## elementary step AlH(CH3)2Cl* → AlH(CH3)2* + Cl* at the Al/Co-terminated (110) surface of CoAl
RPBE//rev-vdW-DF2 results
remark: no saddle, as the path falls straight to the products; further bonds break past the saddle; the top lies below the separated reactants or products
ΔE_max of the proposed path vs. adsorbed reactant: -0.03 eV

## copper dialuminide (CuAl2) (I4/mcm, No. 140), freestanding 1.87-nm-thick (101)-oriented thin film, 30 atomic layers, both faces Al-terminated and cut 0.34 Å above the next Cu layer
r²SCAN results
remark: this method missed its lab check on elements' work functions
Φ: 4.61 eV

## the Σ59 (7-13)[11-2] symmetric tilt grain boundary in fluorite NiSi2
r²SCAN results
remark: not checked against measurements
grain boundary energy: 1.081 J/m^2
excess volume per unit area: 0.38 Å

## cubic diamond (carbon), gadolinium on a lattice site (Gd_C)
HSE results
remark: not checked against measurements
maximum stable charge state, q_max: 2 e
lowest charge state that is stable: -1 e

## gaseous Ru(CH3C(CH2)CHC(CH2)CH2)(EtCp)
ωB97X-D3(BJ) results
μ: 1.29 D

## H2PO4⁻ attack on a Si(OH)3-OSiH3 cluster representing SiO2 with Si–O bond rupture in aqueous medium, 3 further explicit waters, etchant at 1 mol/L, associative path
r2SCAN-D4/SMD//B3LYP-D4 results
remark: this method missed its lab check; in ωB97M-V/SMD it lies below a neighboring minimum, so is no barrier from that side
ΔG(TS3, Si–O cleavage) vs. separated reactants at 25 °C: 59.5 kJ/mol

## amorphous Ga-Zn oxide (Ga:Zn = 1:5), H atom (neighbours Zn at 1.60 Å (which has 3 O), Zn at 1.86 Å (4 O); nearest O at 2.54 and 2.59 Å) at an O vacancy holding one H (charge 0; as H on metal; the missing O was bonded to 4 Zn; nearest metals Zn at 1.9 Å, Zn at 1.9 Å, Zn at 1.9 Å, Zn at 2.7 Å and Zn at 2.9 Å)
HSE06 on r2SCAN geometries results
remark: a learned potential made the glass; it may ionize in a larger cell; this form is never the stable one in HSE06
atomic s spin population ρ_s in the PAW sphere: 0.020 electrons

## gas-phase reaction Ti(NMe2)3(OEt) → Ti(NMe2)3 + OEt
ωB97M(2)//PBE0-D3(BJ) results
remark: not checked against measurements
DH_298 (bond dissociation enthalpy): 448.8 kJ/mol

## elementary step CH3I* → CH3* + I* at the Ni/Si-terminated (111) surface of NiSi
rev-vdW-DF2 results
remark: this method missed its lab check
E_a from the adsorbed reactant: 0.62 eV
E_a,app (from the gas-phase reactant): 0.00 eV

## hafnon (hafnium silicate), phosphorus dopant on a silicon site (P_Si), charge 0, spin 1/2, about C2 symmetry, nucleus: O with 1 Si at 1.63 Å and 2 Hf at 2.12 to 2.26 Å, 3.31 Å from the atom with the most spin, mean of 2 alike
HSE results
remark: this charge is never the stable one
PAW-sphere p spin population of the atom: 0.003 electrons

## pristine p(2×2)-reconstructed Si(100) with buckled dimers, O atom (bonded to H and C) of intact adsorbed EtCOOH, coverage 0.85 per nm²
HSE06 ΔSCF on r2SCAN+rVV10 geometries results
remark: not checked against measurements
core-level O 1s binding-energy shift (relative to O bonded to H and C in gaseous EtCOOH): -2.89 eV

## TaSi2 (P6222), F migration by the interstitial mechanism, in the fastest direction, nearly isotropic, under 1 bar of F2, as if the solution stayed dilute and no compound formed
r2SCAN + harmonic transition-state theory results
remark: not checked against measurements
log10 P (permeability in atoms/m/s, T = 100 °C): -2.7
log10 P (permeability in atoms/m/s, T = 400 °C): 6.5
log10 P (permeability in atoms/m/s, T = 800 °C): 10.9

## Ca/Si co-substituted AlN in the layered hexagonal phase, kept flat, with cation-site fractions of 8.33% and 8.33%, respectively, clamped to the wurtzite phase's (0001) plane at -3% biaxial strain, one quasi-random Al40Ca4Si4N48 cell
r2SCAN+rVV10 results
effective coordination of Al atoms: 3.6
average bond distance of Al to its bonded neighbors: 1.842 Å
effective coordination of Ca atoms: 4.3
average bond distance of Ca to its bonded neighbors: 2.257 Å
effective coordination of Si atoms: 3.4
average bond distance of Si to its bonded neighbors: 1.714 Å

## ferroelectric o-phase (Pca21) Hf0.5Zr0.5O2 (001) layer between two grounded W (110) contacts, 8 cation planes thick, ordered alloy, bcc W strained to fit the film, abrupt single-domain model, polarization counted from cubic fluorite, with 1 O added for each outermost cation at its top interface, polarized toward the top interface, at the interface that the polarization points away from
r2SCAN+rVV10 results
remark: not checked against measurements
areal density of O(film)–W(electrode) contacts: 18.9 per nm²
minimum distance between O in the film and W in the electrode: 2.07 Å
mean contact distance between the film's oxygen and the electrode's tungsten atoms: 2.18 Å
areal density of Zr(film)–W(electrode) contacts: 13.9 per nm²
minimum distance between Zr in the film and W in the electrode: 2.93 Å
mean contact distance between the film's zirconium and the electrode's tungsten atoms: 3.40 Å

## a-In–Ga–Zn–O with cation ratio In:Ga:Zn = 5:1:6, O atom (of a hydroxyl; neighbours Zn at 2.08 Å (which has 4 O), Zn at 2.13 Å (5 O), Zn at 2.16 Å (5 O); H at 0.978 Å; 0.98 Å from the defect) at interstitial H (charge -1; as a hydroxyl; nearest metals Zn at 2.3 Å, Zn at 2.4 Å, Zn at 2.8 Å, Zn at 2.8 Å and In at 2.8 Å)
HSE06 on r2SCAN geometries results
remark: such values missed their lab check; a learned potential made the glass; it may ionize in a larger cell; metals trap two of the electrons, and in HSE06 such forms are almost never as stable as charge +1; includes a lasting rearrangement of the glass
¹⁷O quadrupole coupling constant (C_Q): -5.37 MHz
quadrupole asymmetry parameter η: 0.43

## hydroxylated monoclinic HfO2(-111), with 2.3 terminal OH and 2.3 bridging OH per nm², band of the torsion of CH3 bonded to Si (one mode per cell) at the reacting site after the step O-H* + SiMe2(NMe2)2 → O-SiMe2(NMe2)* + HNMe2, 1.3 nm² cell
r2SCAN+rVV10 results
remark: such values missed their lab check in r2SCAN+rVV10; the product may have lower forms; less sure, as it couples to atoms that were held
vibrational frequency in the harmonic approximation: 325 cm^-1

## the reaction HCOOH* → HCO* + OH* on Ru(0001) precovered with 1.3 PhEt per nm², 1.59 nm² cell, PhEt: ethylbenzene
harmonic transition-state theory on r2SCAN+rVV10//rev-vdW-DF2 results
remark: the same calculation in rev-vdW-DF2 missed its lab check on clean surfaces' barriers; any barrier to entering the layer is left out
log₁₀ of the reaction probability per gas-surface collision at 300 °C, without blocking by the layer: 0.0

## the reaction CH2* + O* → CH* + OH* on Ir(211)
r2SCAN+rVV10//rev-vdW-DF2 results
remark: not checked against measurements
energy of reaction with all species adsorbed separately: -0.19 eV

## fluorinated (111)-oriented slab of bixbyite In2O3 with 3.4 × 10¹⁴ fluorine atoms per cm², reaction In* + 3 F* + 2 CO(g) → In vacancy + InF3(CO)2(g) at a top In atom (originally bonded to 3 O and 3 F), 1.78 nm² cell
rev-vdW-DF2//r2SCAN+rVV10 results
remark: not checked against measurements
energy change of the overall reaction per etched atom: 4.73 eV

## amorphous MoO3 with 4.1 OH/nm² (model of the native oxide on Mo), reaction OH* + Hacac → acac* + H2O (Hacac = acetylacetone (enol)), 1.46 nm² cell
r2SCAN+rVV10 results
remark: one patch of a glass that a learned potential made
d_Mo-O (new bond, product state): 1.88 Å

## transfer of one Cl atom from adsorbed cyclo[C(CH2CH3)(SiCl2)CHCHCHCH] to the surface, giving cyclo[C(CH2CH3)(SiCl)CHCHCHCH]*, on the silicon-terminated (111) facet of CoSi2
harmonic transition-state theory on optB88-vdW//rev-vdW-DF2 results
remark: the same calculation in rev-vdW-DF2 missed its lab check on barriers
lg(k_fwd/s⁻¹) at 200 °C: 11.9
lg(k_fwd/s⁻¹) at 300 °C: 12.2
lg(k_fwd/s⁻¹) at 400 °C: 12.4
300 °C reverse rate constant per site at unit coverages, log10(k/s⁻¹): 10.9

## aqueous cleavage of the Si-O bond of Si(OH)3-OPO(OH)2 (a cluster model of phosphosilicate glass) by F⁻, 3 further explicit waters, etchant at 1 mol/L, associative path
r2SCAN-D4/SMD//B3LYP-D4 results
remark: this method missed its lab check
ΔG_RC relative to isolated reactants (T = 25 °C): -42.5 kJ/mol
free energy of TS1 (Si–F formation with H transfer) relative to the isolated reactants at 25 °C: -11.9 kJ/mol
Gibbs free energy change for forming the intermediate adduct from the separated reactants at 25 °C: -45.5 kJ/mol
ΔG‡(TS2) with respect to the separated reactants for Si–O bond scission at 25 °C: -38.3 kJ/mol
Gibbs energy ΔG of the post-reactive complex relative to the reactants at infinite separation (25 °C): -58.7 kJ/mol

## layered hexagonal GaN with buckling suppressed by constraint, clamped to the wurtzite phase's (0001) plane at +2% biaxial strain
r2SCAN+rVV10 results
remark: not checked against measurements
relative energy with respect to the wurtzite film: 486.6 meV per formula unit

## third transition state in the aqueous oxidation of the In-P bond of InCl2(H2O)-PH2 (a cluster model of InP) by H2O2, 3 further explicit waters, etchant at 1 mol/L, multistep oxidation; at this point: P-O forms, In-P breaks and O-O breaks
B3LYP-D4/C-PCM results
In-P bond distance (bond to the leaving group): 3.052 Å
imag. freq. (abs. value): 548 cm^-1

## ZrO2:Sc,F (P21/c monoclinic) with 12.5% cation-site Sc and 6.25% anion-site F, stress-free, one quasi-random Zr28Sc4O60F4 cell
r²SCAN results
remark: not checked against measurements
ΔE relative to the polar Pca2_1 phase: -47.8 meV per formula unit

## a-SiO2 with Si-CH3 species at an areal density of 4.1 nm⁻², etch step (*O)2Si(CH3)2 + HF(g) → (*O)2SiF(CH3) + CH4(g) (HF replacing CH3), at the Si that starts bonded to O at 1.64, O at 1.65, C at 1.84 and C at 1.85 Å, whose 1.84 Å bond breaks, 1.45 nm² cell
HSE06-D3(BJ)//r2SCAN+rVV10 with a CCSD(T) cluster correction results
remark: not checked against measurements; one patch of a glass that a learned potential made; one site of one small amorphous model
adsorption energy of the pre-reaction complex (negative if exothermic): -0.34 eV

## MgCl2(10-14), reaction Mg* + Cl* + iPrOH(g) → Mg(OiPr)* + HCl(g) at a top Mg atom (originally bonded to 5 Cl), 1.56 nm² cell
ωB97M-V//r2SCAN+rVV10 results
remark: not checked against measurements
reaction energy of the ligand's uptake: 0.28 eV

## a-InGaZnO4 (low density, 5.24 g/cc), Ga atom (neighbours O at 1.82, 1.85 and 1.93 Å; H at 1.55 Å; nearest metal In at 3.00 Å; 1.55 Å from the defect) at an O vacancy holding two H (charge 0; as two H on metals; the missing O was bonded to 2 Ga and 1 Zn; nearest metals Ga at 1.9 Å, Zn at 2.1 Å, Ga at 2.2 Å, In at 3.4 Å and Ga at 3.7 Å)
HSE06 on r2SCAN geometries results
remark: such values missed their lab check; a learned potential made the glass
⁷¹Ga C_Q: 27.2 MHz
quadrupole asymmetry parameter η: 0.75

## La_Zr in a stack of (010)-oriented m-ZrO2 between (001)-oriented TiN electrodes with an O excess of 5.5 nm⁻², 10.8 Å from the electrode's outer plane at interface 1, in the monoclinic ZrO2, at a site bonded to 7 O, 9.2×10¹³ per cm²
LAK results
remark: one site in one model; not checked against measurements
formation energy E_form at the metal electrode's Fermi level (chemical potentials from dhcp La and hcp Zr): 1.85 eV

## removal of one iodine atom from an isolated SiHI molecule to leave SiH
PBE0-D3(BJ)//ωB97X-D3(BJ) results
remark: not checked against measurements
BDE(0 K): 3.05 eV

## the first transition state in the aqueous cleavage of the Si-N bond of Si(OH)2-NH in the ring Si(OH)2NH(SiH2NH) (a cluster model of silicon nitride) by acid hydrolysis with H3O⁺, 3 further explicit waters, etchant at 1 mol/L, associative path; at this point: Si-O forms
B3LYP-D4/C-PCM results
Si-N bond distance (bond to the leaving group): 1.715 Å
imag. freq. (abs. value): 33 cm^-1
forming Si–O bond distance: 2.551 Å
forming bond–leaving group bond angle: 82 °

## water-solvated [Hf(SO3)(OH)2(H2O)3] complex, pentagonal bipyramidal, singlet, ligand bound by 2 O; ligand, in any protonation state: sulfite
ωB97M-V/SMD//B3LYP-D4 with 12 explicit outer waters results
total outer-water charge (IAO): 0.09 e